Simulation summary

compound & space group & system & theory & remark & A$_{iso}$(⁶⁹Ga) [MHz] & ⁶⁹Ga anisotropic hyperfine parameter b (A∥ = a + 2b) [MHz] \\
\hline
wurtzite GaN & P6$_{3}$mc & Ca–Li defect pair (Ca$_{Ga}$–Li$_{i}$), charge +1, spin 1/2, about Cs symmetry, nucleus: Ga with 4 N at 1.91 to 2.00 Å, 2.0 Å from the atom with the most spin & HSE06 & the isotropic part lacks core polarization & -67.8 & -2.34 \\
monoclinic Ga$_{2}$O$_{3}$ & - & C–Cl defect pair (C$_{O}$–Cl$_{O}$), charge 0, spin 1/2, on the O site with 3 Ga at a mean 1.91 Å and the O site with 4 Ga at a mean 2.01 Å, about Cs symmetry, nucleus: Ga with 5 O at 1.91 to 2.09 Å and 1 C at 2.19 Å, 2.19 Å from the atom with the most spin & HSE06 & this charge is never the stable one; the isotropic part lacks core polarization & 364 & 34.9 \\
zinc-blende AsGa & - & B–H defect pair (B$_{Ga}$–H$_{i}$), charge 0, spin 1/2, about C3v symmetry, nucleus: Ga with 4 As at 2.44 to 2.46 Å, 5.95 Å from the atom with the most spin, mean of 3 alike & HSE06 & the isotropic part lacks core polarization & 40.7 & 3.66 \\
α-Al$_{2}$O$_{3}$ & R$\bar{3}$c & Ga–Y defect pair (Ga$_{Al}$–Y$_{Al}$), charge +1, spin 1/2, about C1 symmetry, nucleus: Ga with 5 O at 1.84 to 2.10 Å, part of the defect, 2.44 Å from the atom with the most spin & r2SCAN on HSE06 geometries & the isotropic part lacks core polarization; in a test radical the isotropic part was over 25% off the all-electron value & -39.8 & 0.84 \\